| Formula | Symmetry | System | Functional | Remark | Result | experimental value |
|---|---|---|---|---|---|---|
| AlGaNP | P3m1 | - | PET-OMat-S (machine-learned potential) | - | volume 15.9 Å3/atom | - |
| TiHf6Zr2 | Amm2 | - | PET-OMAD-S (machine-learned potential) | - | K0 103 GPa | - |
| Al6InSb7 | R3m | Ga-on-In substitution (Ga_{In}), 1 in every 4 substituted | HSE | - | computed widest gap in the density of states around EF 1.504 eV; computed E_LUMO − E_HOMO 1.504 eV | - |
| Ag4Ga5Zn2 | C2/m | (001) slab, 18.9 Å thin film | r²SCAN | - | DOS near EF (about ±0.2 eV) 0.324 states/eV per atom | - |
| ordered ReO3-type F6FeZr | - | O-on-F substitution (O_{F}), 16.7% O substitution | LDA | - | DOS near EF (about ±0.4 eV) 0.152 states/eV per atom; spin polarization near EF -26.44 %; net spin magnetization integrated over the cell 4.992 Bohr magnetons; highest spin moment of any atom 3.627 Bohr magnetons | - |
| NiP3Si2 | Imm2 | (100) slab, 3.5 Å thin film | r2SCAN+rVV10 | doubtful | DOS near EF (about ±0.2 eV) 0.421 states/eV per atom | - |
| PtZn7Ag | Fmm2 | - | HSE | - | DOS near EF (about ±0.4 eV) 0.214 states/eV per atom; ΔH_mix relative to PtZn8 (I4/mmm) and PtAg8 (I4/mmm) -28.27 meV per atom | - |
| cubic BaZrO3 | Pm-3m | Nb substituting for Zr, 1 in 8 | PET-OMat-S (machine-learned potential) | - | substitutional energy 2.39 eV | - |
| cubic perovskite BaMoO3 | Pm-3m | Ag-on-Mo substitution (Ag_{Mo}), 1 in every 8 substituted | HSE | - | DOS near EF (about ±0.4 eV) 0.369 states/eV per atom | - |
| BaInPdSn2 | I4mm | (100) slab, 4.8 Å thin film | HISS | - | electron work function 3.68 eV | - |
| Mg4O11SeSi4 | P1 | intermediate pair | DD-RSH-CAM | doubtful: the cells may differ in a second way, such as a distortion that only some of them made, so their differences needn't come from the stated change | computed widest gap in the density of states around EF 5.268 eV | - |
| Ga3PdPt4Sr2 | P-4m2 | neutral Pt-site vacancy (V_{Pt}) (site 3 of 3), simulation box of 30 atoms | HSE | - | DOS near EF (about ±0.4 eV) 0.346 states/eV per atom | - |
| Mo3Ti2 | R-3m | (11-20) slab, 13.2 Å thin film | LDA | doubtful: it includes the strain energy of another functional's geometry | specific surface energy 2.80 J/m2 | - |
| Mg3Ni5O8 | R-3m | Pd substituting for Ni (site 1 of 3), 1 in 10 | r²SCAN | not the ground state | a-axis lattice constant 5.965 Å; unit-cell edge length c 14.51 Å; mean dopant–neighbour distance over the 6 closest atoms 2.208 Å; relative variation of the volume per atom 1.539 % | - |
| BiO16Sb3V4 | P2 | - | HSE | doubtful: two programs disagree under PBEsol | unit cell dimension b 12.20 Å | - |
| PtY5Zn4 | P4/mmm | (101) slab, 13.8 Å thin film | PET-OMAD-S (machine-learned potential) | - | specific surface energy 1.22 J/m2 | - |
| Al4Co2CuNi | P4mm | - | GAM | - | DOS near EF (about ±0.4 eV) 0.429 states/eV per atom | - |
| Cu2Rb2STe | Amm2 | As-on-S substitution (As_{S}), 1 in every 6 substituted | LDA | - | net spin magnetization integrated over the cell 1 Bohr magnetons; highest spin moment of any atom 0.603 Bohr magnetons | - |
| Nb2Te | P4/nmm | neutral Nb vacancy (13-fold site), 24-atom cell | LDA | - | DOS near EF (about ±0.4 eV) 0.660 states/eV per atom | - |
| BGe2Hf6 | P31m | W-on-Hf substitution (W_{Hf}) (14-fold site), 1 in every 18 substituted | r2SCAN+D3(BJ)-ATM | - | substitutional energy 0.42 eV | - |
| C4HfV3 | R-3m | - | r²SCAN | - | a-axis lattice constant 3.030 Å; unit-cell edge length c 29.46 Å; density 8.067 g/cm³; average nearest-neighbor distance 2.120 Å; minimum nearest-neighbour distance 2.098 Å | - |
| Mg2WPd9 | P4/mmm | Hg substituting for Mg, 1 in 8 | HSE | - | DOS near EF (about ±0.4 eV) 0.359 states/eV per atom | - |
| C6NaSc7 | P1 | near configuration | MACE-MPA-0 (machine-learned potential) | - | energy of the pair relative to the two isolated defects 0.278 eV | - |
| Cl4Cs2F2Se | I4/mmm | - | TM | - | computed widest gap in the density of states around EF 2.615 eV; computed E_LUMO − E_HOMO 2.615 eV | - |
| Mo6MnTe6 | C2/m | neutral Mo interstitial, 26-atom cell | HSE | not the ground state; doubtful | net spin magnetization integrated over the cell 5.599 Bohr magnetons; highest spin moment of any atom 4.253 Bohr magnetons | - |
| Cd2Zn3Se5 | I-4m2 | (100) surface, 6.1 Å film | r2SCAN+D3(BJ)-ATM | - | E_vac − E_VBM 5.81 eV | - |
| rhombohedral KNbO3 | R3m | Eu substituting for K, 1 in 9 | r²SCAN | doubtful | net spin magnetization integrated over the cell 6.445 Bohr magnetons; highest spin moment of any atom 6.356 Bohr magnetons | - |
| AlMnPt2 | P4/mmm | (110) slab, 4.0 Å thin film | LDA | not the ground state; doubtful: it includes the strain energy of another functional's geometry | specific surface energy 2.21 J/m2 | - |
| Pd2Se2Y7 | Imm2 | neutral Pd-site vacancy (V_{Pd}), simulation box of 33 atoms | r²SCAN | - | mean radial displacement of the defect's first coordination shell (positive outward) -0.044 Å; maximum host-atom displacement 0.147 Å | - |
| OZn | Pnma | (100) slab, 8.5 Å thin film | r²SCAN | - | computed minimum vertical band gap 1.614 eV | bulk OZn (wurtzite, P63mc): band gap = 3.4 eV (300 K) |
| Sc5Au4In | P4/mmm | (101) surface, 13.2 Å film | r2SCAN+SOC | - | DOS near EF (about ±0.2 eV) 0.644 states/eV per atom | - |
| AgAl9CuTi | P4mm | neutral antisite Ag on the Al sublattice (Ag_{Al}) (next to 8 Al and 4 Ti), vs. pure elements, 24 atoms/cell | mBEEF | doubtful: it includes the strain energy of another functional's geometry | formation enthalpy 0.41 eV | - |